crystal & space group & functional & theoretical band gap [eV] \\
\hline
B$_{4}$Be$_{4}$Na$_{2}$O$_{11}$ & P1 & hybrid DFT (HSE06) & 6.8 \\
AlI$_{3}$ & P2$_{1}$/c & vdW-DF2 & 2.7 \\